First-principles data

tetragonal AuGaTe2 (I-42d, #122) by DFT-LDA (remark: without LO-TO splitting) -> highest phonon wavenumber at q = 0 (without LO–TO splitting) 210 cm^-1
tetragonal AlGaLaSnZn (P4mm, #99) by PET-OMAD-S (machine-learned potential) (remark: without LO-TO splitting) -> highest phonon wavenumber at q = 0 (without LO–TO splitting) 268 cm^-1